With r2SCAN+rVV10, we obtain for wurtzite GaN with Mg on 6.25% of the cation sites and W on 2.08% of the cation sites (stress-free, one quasi-random Ga44Mg3WN48 cell) a mean Born effective charge of N (perpendicular to c) of -2.62 e and a mean Born effective charge of N (along c) of -2.77 e.
With rev-vdW-DF2, we obtain for W replacing one Rh atom at a depth of 3.3 Å in Si-terminated RhSi(011) (MnP structure) (axes b < a < c) (remark: this method missed its lab check on pure metals) a substitution energy (W taken from solid W, Rh returned to solid Rh) of 2.41 eV.
Calculations on the gas-phase dissociative electron attachment e⁻ + WOCl4(PMe3) → WOCl3(PMe3) + Cl⁻ with PBE0-D3(BJ)//ωB97X-D3(BJ) (remark: not checked against measurements) yield a thermochemical threshold energy at 0 K of -1.30 eV.
Calculations on an anti-aligned ZrSe2 bilayer with a lateral offset midway between those of AbC AcB and AbC BaC stacking (sites lettered from the bottom, anions in capitals, doped by two symmetric gates, carriers at 300 K, atoms held fixed) with DFT-LDA (remark: not checked against measurements) yield an electronic free energy relative to AbC AcB stacking with 3×10¹³ electrons per cm² of 11.81 meV per unit cell.
Calculations on the gas-phase reaction AlH2(EtCp) → AlH + EtCpH (EtCpH: 1-ethylcyclopentadiene) with transition-state theory on ωB97M-V//PBE0-D3(BJ) with Lindemann falloff (remark: this method missed its lab check on main-group rates; a bond opens before this saddle, over an unknown barrier) yield a log10 of an upper bound on the rate constant in s⁻¹ (300 °C, in 100 Pa of N2) of -6.7.
With r2SCAN meta-GGA, we obtain for an O atom (neighbours Zn at 2.00 Å (which has 4 O), In at 2.05 Å (5 O), In at 2.14 Å (5 O), Zn at 2.18 Å (4 O)) in low-density amorphous InGaZnO4 (5.24 g/cm³) (defect-free, quenched sample 8) (remark: not checked against measurements; a learned potential made the glass) an initial-state O 1s binding-energy shift (relative to its element's mean in the defect-free film) of -0.07 eV.
Calculations on CoCp2 adsorbed on Ru(0001), with a full layer of H in fcc hollows (coverage 0.99 per nm², intact) with r2SCAN+rVV10 yield a deformation energy of the surface of 0.00 eV, a deformation energy of the adsorbate of 0.11 eV, an interaction energy of the deformed adsorbate and surface of -1.25 eV and a nonlocal dispersion term of the adsorption energy of -0.52 eV.
With scalar-relativistic Hartree-Fock, we obtain for an isolated pair of neutral Ge and Se atoms (lowest electronic state found, classical scattering by the repulsive part of the potential, by centre-of-mass energy) (remark: not checked against measurements) a momentum-transfer cross section (at 100 eV) of 3.96 Å², a momentum-transfer cross section (at 300 eV) of 2.44 Å², a momentum-transfer cross section (at 1000 eV) of 1.37 Å² and a momentum-transfer cross section (at 3000 eV) of 0.710 Å².
With B2GP-PLYP-D3(BJ)//ωB97X-D3(BJ), we obtain for the gas-phase dissociative ionization e⁻ + GaMe2(dmp) → GaMe(dmp)⁺ + CH3 + 2 e⁻ (dmp: 3-dimethylaminopropyl) (remark: not checked against measurements) a thermochemical threshold energy at 0 K of 7.93 eV.
With RPBE//rev-vdW-DF2, we obtain for decomposition of adsorbed MoH(CO)2 to adsorbed MoH(CO) and adsorbed CO on the Mo(110) surface (remark: this method puts whole depositions too far uphill) a reaction energy (each species adsorbed separately) of 0.24 eV.
With r2SCAN on r2SCAN+rVV10 geometries, we obtain for a surface Al atom (bonded to 5 O, and to N of the adsorbate; 1.9 Å below the adsorbate-free surface's top heavy atom) beside intact adsorbed benzotriazole on amorphous Al2O3 with a surface OH density of 7.2 nm⁻² (coverage 0.90 per nm²) (remark: one small patch, and a learned potential made the glass; the surface is metastable, as it has a lower form) a Bader charge of Al (ground state) of 2.52 e and a Bader charge of Al (with the core hole, counting its charge) of 2.94 e.
With CCSD(T)//ωB97X-D3(BJ), we obtain for the electron-attachment-induced fragmentation of vapor-phase GeBr2I2 into GeBrI2⁻ and neutral Br (remark: not checked against measurements) a thermochemical threshold energy at 0 K of -0.83 eV.